{"formula": "In2Rh4MgSc", "sg": "No. 123", "xc": "r2SCAN", "Im ε_inter at ħω = 0.5 eV": 30, "Im ε_inter at ħω = 0.75 eV": 33, "Im ε_inter at ħω = 1 eV": 31, "Im ε_inter at ħω = 1.25 eV": 27, "Im ε_inter at ħω = 1.5 eV": 26, "Im ε_inter at ħω = 2 eV": 20}
{"formula": "Zr2AgS4", "sg": "No. 227", "xc": "r2SCAN", "Im ε_inter at ħω = 0.5 eV": 4.7, "Im ε_inter at ħω = 0.75 eV": 2.4, "Im ε_inter at ħω = 1 eV": 2.9, "Im ε_inter at ħω = 1.25 eV": 2.5, "Im ε_inter at ħω = 1.5 eV": 0.74, "Im ε_inter at ħω = 2 eV": 1.2}
{"formula": "Pt2Mg8Ge", "sg": "No. 12", "xc": "r2SCAN", "Im ε_inter at ħω = 3 eV": 10, "Im ε_inter at ħω = 5 eV": 4.2}
{"formula": "In6Mg5Ca", "sg": "No. 71", "xc": "r2SCAN", "Im ε_inter at ħω = 3 eV": 8.6, "Im ε_inter at ħω = 5 eV": 2.0}